Q: What does AMSET without the carriers' screening of phonons (r2SCAN's bands fitted to HSE06's, with spin-orbit coupling) give for ordered ZnSn0.5Si0.5As2 (I-4)?
A: The POP share of the total electron scattering rate at 300 K (pure crystal) is 93 %, the best-to-worst-axis S²σ ratio at 300 K from AMSET, at the electron concentration that maximizes the best-axis S²σ is 1.4, the (S²σ)_max along the best-performing axis (n-type, T = 300 K, AMSET) is 10.8 μW/(cm K²), the AMSET n-type conductivity at 300 K for n = 10¹⁹ cm⁻³ is 1415 S/cm and the μn from AMSET at 300 K and 10¹⁹ electrons/cm³ is 883 cm2/V·s.